First-principles data

crystal; system; functional; remark; result
gas-phase reaction SeCl2 + NH3 → SeCl(NH2) + HCl; -; PBE0-D3(BJ); not checked against measurements; "reaction enthalpy at 298 K 2.2 kJ mol⁻¹; entropy of reaction at 298 K and 1 bar -5 J/(mol K)"
the gas-phase protolysis AlF3 + N2H4 → Al(NH2NH)F2 + HF; -; PBE0-D3(BJ)//ωB97X-D3(BJ); -; enthalpy of reaction at 298 K 61.4 kJ mol⁻¹
the gas-phase reaction CH3CH(CH3)CH(CH3)CH3 → 2 CH3CHCH3; -; r²SCAN-D4//PBE0-D3(BJ); not checked against measurements; reaction enthalpy at 298 K 301.0 kJ mol⁻¹
gas-phase reaction Ru(cyclo[CHCHCHCHN])(EtCp) + SiF(OSiH3)3 → Ru(EtCp)F + Si(OSiH3)3(cyclo[NCHCHCHCH]); "second reactant: a molecular model of a fluoride; surface modeled: silica"; PW6B95-D3(BJ)//ωB97X-D3(BJ); not checked against measurements; enthalpy of reaction at 298 K 240.0 kJ mol⁻¹
the gas-phase reaction Al(EtCp)I2 → Al(EtCp)I + I; -; PBE0-D3(BJ); not checked against measurements; "reaction enthalpy at 298 K 307.5 kJ mol⁻¹; entropy of reaction at 298 K and 1 bar 139 J/(mol K)"
the gas-phase reaction Al(C2H5)2(MeCp) → Al(C2H5)(MeCp)(CH2) + CH3; -; PBE0-D3(BJ); not checked against measurements; "reaction enthalpy at 298 K 338.6 kJ mol⁻¹; entropy of reaction at 298 K and 1 bar 170 J/(mol K)"
the gas-phase protolysis SiCl(CH3)3 + CH3OH → Si(CH3)3(OCH3) + HCl; -; PW6B95-D3(BJ)//ωB97X-D3(BJ); -; enthalpy of reaction at 298 K 7.8 kJ mol⁻¹
gas-phase reaction SnH3Cl → SnH2 + HCl; -; ωB97M-V//PBE0-D3(BJ); not checked against measurements; "reaction enthalpy at 298 K 161.9 kJ mol⁻¹; Gibbs free energy of reaction at 298 K and 1 bar 120 kJ mol⁻¹; Gibbs free energy of reaction at 500 K and 1 bar 92 kJ mol⁻¹; Gibbs free energy of reaction at 700 K and 1 bar 64 kJ mol⁻¹"